| Crystal | Space group | Functional | Remark | Result |
|---|---|---|---|---|
| hcp Er(10-10) deposited on monoclinic CoGe(001) | - | r²SCAN+rVV10 | - | work per unit area to separate the interface into two free surfaces 4.06 J/m2; closest atomic contact across the interface 2.51 Å; work function of Er minus that of CoGe -0.477 eV |
| α-Li2O(111) on hexagonal MoTe2(0001), lattice match 2 | - | r²SCAN+rVV10 with HSE06 band edges | - | valence band offset ΔEv (positive if lower in MoTe2) -0.0511 eV; conduction band offset ΔEc (positive if lower in MoTe2) 5.41 eV |
| fcc Cu(111) contact on TiO2(110) [P42/mnm], lattice match 4 | - | r²SCAN+rVV10 with HSE06 band edges | this method failed a lab check: a barrier's change between two metals on one substrate | Schottky barrier to the conduction band 0.418 eV; Schottky barrier to the valence band 2.96 eV |
| (101) tetragonal Cd2GeSiAs4 surface | I-4, tetragonal | r²SCAN+rVV10 | - | surface energy per unit area 0.82 J/m2 |